Simulation summary

Compound; Symmetry; System; Functional; Remark; Result
ionizing electron collision that splits a free SF molecule to give F + S⁺ + 2e; -; -; ωB97M-V//ωB97X-D3(BJ); not checked against measurements; 0 K thermochemical threshold energy 14.13 eV
tetragonal P42/nmc Hf0.5Zr0.5O2 with Sr substituting 6.25% of the cation sites and charge-compensating vacancies on 3.12% of the O sites; -; clamped to the polar phase's (001) plane at 0% biaxial strain, in its own lowest orientation, one quasi-random Hf15Zr15Sr2O62 cell; LDA; "not checked against measurements; the tetragonal cell is distorted, and is tetragonal only on average"; "shortest edge length of the pseudo-cubic unit cell 5.002 angstrom; b_pc (a_pc ≤ b_pc ≤ c_pc) 5.053 angstrom; longest pseudocubic lattice parameter 5.219 angstrom"
gas-phase dissociative ionization e⁻ + AcOMe → CH3CO + OCH3⁺ (rearranged) + 2 e⁻; -; parent molecule: methyl acetate; B2GP-PLYP-D3(BJ)//ωB97X-D3(BJ); this method's mean absolute error is over its lab check's limit; 0 K thermochemical threshold energy 11.36 eV
gas-phase oxidative addition of N2H4 to RhCl(PF3)2 to form Rh(NH2)2Cl(PF3)2; -; -; ωB97M-V//ωB97X-D3(BJ); spin-contaminated; "Eckart-barrier tunneling enhancement factor at the highest saddle point of the singlet route at 100 °C 1.4; Eckart-barrier tunneling enhancement factor at the highest saddle point of the singlet route at 200 °C 1.2; Eckart-barrier tunneling enhancement factor at the highest saddle point of the singlet route at 300 °C 1.1; Eckart-barrier tunneling enhancement factor at the highest saddle point of the singlet route at 400 °C 1.1"
polar Pca2₁ orthorhombic Hf0.5Zr0.5O2; -; clamped to the polar phase's (001) plane at +1% biaxial strain, in its own lowest orientation, one quasi-random Hf16Zr16O64 cell; r2SCAN+rVV10; -; "average Bader charge of Hf 2.73 e; average Bader charge of Zr 2.69 e; average Bader charge of O -1.36 e"
gas-phase conversion of SiH2Cl2 to SiHCl2OCH(CH3)2 via protonolysis by CH3CH(CH3)OH with release of H2; -; -; ωB97X-D3(BJ); -; "molar reaction entropy Δ_rS at T = 298 K and p = 1 bar -52.1 J/(mol K); change in zero-point energy on reaction -17.7 kJ/mol"
wurtzite aluminum nitride; P63mc, no. 186; nitrogen-site arsenic, charge +2, 2 unpaired electrons; r2SCAN + T-matrix; "not checked against measurements; the defect's scattering is probably a little low; a weak resonance can come from the cell's size; leaves out scattering by the defect's spin or reorientation; rough, as its electronic state depends on the k-points"; resonant frequency of phonon–defect scattering 3.1 THz
θ-alumina; C2/m, no. 12; oxygen-site fluorine, charge 0, spin 1/2, on the O site with 3 Al at a mean 1.79 Å, about Cs symmetry, nucleus: Al with 3 O at 1.75 to 1.81 Å and 1 F at 1.97 Å, with the most spin, mean of 2 alike; DD-PBE0 on HSE06 geometries; this charge is never the stable one; "²⁷Al nuclear quadrupole coupling constant (NQCC) 16.9 MHz; local spin population from Voronoi analysis 0.290 electrons"
SiO2(101) (α-cristobalite, single SiOH: 4.9 nm⁻²); -; "Al atom (in AlCl3HHfO2; bonded to 2 O, and to 2 O of the surface) of the adsorbed product of the step Al-O-H* + HfCl4 → Al-O-HfCl3* + HCl (earlier: AlMe3 monomer binds at O-H and loses Me as CH4, then H2O replaces the grafted group's Me with OH, releasing CH4 (twice)), coverage 0.61 per nm²"; HSE06 ΔSCF on r2SCAN+rVV10 geometries; "not checked against measurements; the product may have lower forms"; Al 2p3/2 XPS binding energy relative to that of Al with 3 C neighbours in trimethylaluminium vapour 0.92 eV
copper; Fm-3m, no. 225; Pt substituting for Cu at the unstable stacking fault for 1/2[1-10] slip on (110); r2SCAN; not checked against measurements; "segregation energy at the site closest to the fault plane (negative = bound) 0.158 eV; E_seg at the most stable site near the fault, negative for binding 0.004 eV"
a-InGaZnO4 obtained at a quenching rate of 270 K ps⁻¹; -; "O atom (bonded to 2 In and 2 Zn; 3.41 Å from the defect) at an O vacancy holding one H (charge +1; as H on metal; the missing O was bonded to 2 In and 2 Ga; nearest metals Ga at 1.9 Å, In at 2.2 Å, Ga at 2.6 Å, In at 2.8 Å and In at 3.5 Å)"; r2SCAN; "not checked against measurements; a learned potential made the glass; without the cell's charged background, about 0.2 eV higher per unit of positive charge; with the core hole its sign may differ"; "O 1s XPS binding energy shift (initial-state approximation) referenced to the mean of all O sites in the defect-free film 0.58 eV; initial-state oxygen 1s core-electron binding energy minus that of the same atom without the defect -0.03 eV"
deprotonation of [Ni(C6H6O7)(H2O)3] to [Ni(C6H5O7)(H2O)3]⁻ and H⁺ in aqueous solution; -; ligand, in any protonation state: citrate; ωB97M-V/C-PCM//B3LYP-D4 with no outer waters and a literature proton hydration energy; the same calculation in ωB97M-V/SMD missed its lab check; dissociation constant (pKa, 25 °C) 3.5
bare tetragonal W2N(001), of the β-Mo2N type; -; -; r2SCAN+rVV10; "the slab's magnetism may be an artefact; the surface is metastable, as it has a lower form"; vacuum work function 3.87 eV
Rh (single atom) / free-standing pristine 1L 1H-TaS2; -; where it lands, in a periodic sheet of 48 atoms; rev-vdW-DF2; -; Φ (atom side) 5.85 eV
intermetallic ZrPd2; I4/mmm, no. 139; r2SCAN structure; LAK + Boltzmann transport with a constant mean free path; "the same calculation in r2SCAN missed its lab check; the lattice has imaginary phonons at 295 K in one or more functionals; the mean Hall coefficient's sign depends on the scattering that is assumed; so anisotropic that a polycrystal's value can lie far from the mean"; "weak-field ordinary Hall coefficient at 295 K with the magnetic field along the a axis -1.96 ×10⁻¹⁰ m³/C; low-field ordinary Hall coefficient R_H at 295 K for B ∥ c 3.19 ×10⁻¹⁰ m³/C; ordinary ⟨R_H⟩ (295 K, B → 0, orientation average) -0.242 ×10⁻¹⁰ m³/C"
gaseous MgCpPh; -; -; PBE0-D3(BJ); -; "permanent electric dipole moment 1.25 D; energy of the highest-lying occupied molecular orbital -6.80 eV; calculated E_gap (HOMO-LUMO) 6.31 eV; zero point energy 456.3 kJ/mol; absolute entropy at 298 K (standard state) 438 J/(mol K); ω of the strongest IR band (harmonic) 804 cm-1"
surface dissociation step CH2NH2* + * → CHNH2* + H* on Co/Si-terminated CoSi(100); -; -; harmonic transition-state theory on rev-vdW-DF2; "this method missed its lab check on barriers; the barrier may be too low, as DFT didn't follow the whole path"; "log10(k_f/s⁻¹) at 200 °C 5.0; log10(k_f/s⁻¹) at 300 °C 6.6; log10(k_f/s⁻¹) at 400 °C 7.8; log10 of the backward rate constant in site⁻¹ s⁻¹ at 300 °C and unit coverages 7.9"
otherwise Cl-terminated Si(001)-(2×1); -; reaction SnH4(g) → SnH3* + H* (dissociative adsorption) at the two atoms of one dimer (bare Si and bare Si), 2.36 nm² cell; r2SCAN+rVV10; its k-points omit Γ, so the gap may be too wide; "calculated thin-slab band gap including surface states before the reaction 1.16 eV; calculated thin-slab band gap including surface states at the transition state 1.45 eV; calculated HOMO–LUMO gap of the thin slab with adsorbed reaction products (including surface states) 1.85 eV"
dissociation of adsorbed HCOOH into adsorbed CHOH and O on CO-precovered Ru(0001) (9.8 CO per nm²); -; 1.02 nm² cell; r2SCAN+rVV10//rev-vdW-DF2; "the same calculation in rev-vdW-DF2 missed its lab check on clean surfaces' barriers; any barrier to entering the layer is left out"; transition-state energy referenced to the vapor-phase reactant 0.09 eV
wurtzite ZnO with Be on 16.7% of the cation sites; -; stress-free, one quasi-random Zn40Be8O48 cell, uniform polarization reversal through the layered hexagonal structure; r2SCAN+rVV10; -; "transition-state volume per cation 21.25 Å³; saddle-point c/a ratio 1.412; calculated band gap (at the transition state) 1.92 eV"
dissociative electron attachment to gas-phase LaCl2I yielding Cl⁻ and LaClI; -; -; CCSD(T)//ωB97X-D3(BJ); not checked against measurements; 0 K thermochemical threshold energy 1.75 eV
In-Ga-Zn oxide (amorphous, 2:1:2 metal atomic ratio); -; "Zn atom (bonded to 4 O; 3.66 Å from the defect) at an O vacancy (charge +2; the missing O was bonded to 2 In, 1 Ga and 1 Zn; nearest metals Ga at 2.1 Å, Zn at 2.4 Å, In at 2.4 Å, In at 2.6 Å and Ga at 3.2 Å)"; r2SCAN; "not checked against measurements; a learned potential made the glass; without the cell's charged background, about 0.2 eV higher per unit of positive charge; with the core hole its sign may differ"; "Zn 1s XPS binding energy shift (initial-state approximation) referenced to the mean of all Zn sites in the defect-free film 0.50 eV; initial-state zinc 1s core-electron binding energy minus that of the same atom without the defect 0.09 eV"
the gas-phase ligand exchange IrF6 + TiCl4 → IrClF5 + TiCl3F; -; -; ωB97X-D3(BJ); -; "activation entropy at 298 K and 1 bar (from separated reactants, quartet path) -135.7 J/(mol K); zero-point contribution to the activation enthalpy (from separated reactants, quartet path) -1.3 kJ/mol"
amorphous-phase Sc2O3; -; reaction Sc-O + H2O → Sc-OH + H-O of one molecule with one Sc-O bond, at one 2.11 Å bond picked for a low transition state and for a low product, with the attacked Sc bonded to 6 O, and the leaving O to 4 Sc at angles of 101°, 104° and 113° to the bond, with the molecule beside it, before it reacts; r2SCAN+rVV10; a learned potential made the glass; "Sc–O distance (attacked atom to leaving atom) 2.10 angstrom; distance between the attacked Sc and the O of the molecule 2.18 angstrom; separation between the incoming molecule's O and the transferred H 1.05 angstrom; leaving O–transferred H separation 3.50 angstrom"
Pca2_1 Hf0.5Zr0.5O2 (101) slab in vacuum (12 cation layers); -; polar axis c, Hf and Zr in alternate planes, with 3 H2O taken up on each face and 1 × (H⁺ taken off on the positive face and H⁺ added on the negative face) per 37 Å² cell; r2SCAN+rVV10; not checked against measurements; "in-plane surface stress τ in the direction of the 5.04 Å cell vector (positive in tension) 0.41 N/m; in-plane surface stress normal to the 5.04 Å lattice vector (positive = tensile) 1.37 N/m; magnitude of the surface shear stress along the 5.04 Å cell edge 0.91 N/m"
Ir(111)-(2×2)-O (θ = 1/4, fcc sites); -; "C atom (in C6H15O3Si; bonded to 3 H and C; 2.7 Å above the adsorbate-free surface's top heavy atom) of reacted Si(OEt)4 (split into C6H15O3Si (on Ir and O) and C2H5O (on Ir)), coverage 0.98 per nm²"; r2SCAN+rVV10; other products may be lower; "bond distance R(C–H) 1.09 angstrom; C-C bond distance 1.51 angstrom"
titanium aluminide; P4/mmm, no. 123; isolated [110] wire in vacuum, 0.76 nm in diameter,, indices of the four-atom cell, 8 atoms per repeat, as Al4Ti4; RPBE on rescaled r2SCAN geometries; not checked against measurements; "energy ΔE above the bulk crystalline phase (T = 0 K) 0.986 eV atom⁻¹; effective surface energy γ_eff at 0 K (excess energy per nominal area) 1.83 J m-2"
Hf0.5Zr0.5O2:Mg (Pca2₁, 3.12% cation-site substitution, 1.56% of O sites vacant for charge balance); -; (001) film at -3% biaxial strain, one quasi-random Zr16Hf15MgO63 cell; r2SCAN+rVV10; -; "theoretical density 8.338 g/cc; effective frequency of the polar lattice vibrations 327 cm-1"
tetragonal P42/nmc Hf0.5Zr0.5O2 with Zn substituting 3.12% of the cation sites and charge-compensating vacancies on 1.56% of the O sites; -; clamped to the polar phase's (111) plane at 0% biaxial strain, in its own lowest orientation, one quasi-random Zr16Hf15ZnO63 cell; r2SCAN; not checked against measurements; average high-frequency dielectric constant ε_∞ 4.85
Cu2O(100) with 5.6 bridging OH/nm² (model of native copper oxide); -; "reaction C2H5O* → C2H4 + OH* at a full inhibitor layer of ethanol (bound by EtOH + OH* → C2H5O* + H2O; 5.6 per nm²), 1.43 nm² cell"; r2SCAN+rVV10; this method missed its lab check on layers' densities and losses; "ΔE‡ 2.42 eV; energy of reaction to the adsorbed products 0.67 eV; reaction energy to the separated products 0.98 eV; desorption energy of the gaseous by-product 0.32 eV"
reaction [In(CH3N5)(OH)(H2O)4]²⁺ ⇌ [In(CH3N5)(OH)2(H2O)3]⁺ + H⁺ in aqueous solution; -; ligand, in any protonation state: 5-aminotetrazolate; r2SCAN-D4/SMD//B3LYP-D4 with 12 explicit outer waters; "the same calculation in ωB97M-V/SMD missed its lab check; the method's mean absolute error on like measurements is 2.6 log units"; dissociation constant (pKa, 25 °C) 5.2
clean W(110) surface; -; reaction Hf(OiPr)4 → Hf(OiPr)3* + OiPr* (Hf(OiPr)4 = tetraisopropoxohafnium), 1.48 nm² cell; RPBE//r2SCAN+rVV10; not checked against measurements; reaction energy from the separated reactants to the adsorbed products, with the surface annealed 0.15 eV